OH-terminated α-cristobalite SiO$_2$(101) (single silanols, 4.9 OH/nm²), reaction O-H* + MoCl5 → O-MoCl4* + HCl at a full inhibitor layer of (dimethylamino)trimethylsilane (bound by SiMe3(NMe2) + H* → SiC3H9* + C2H7N; 2.5 per nm²), less one molecule per cell,, 1.63 nm² cell / r2SCAN+rVV10 (remark: an unconfirmed saddle) / Bader charge of the reacting Mo atom at the transition state: 2.23 e / Bader charge of the reacting Cl atom at the transition state: -0.60 e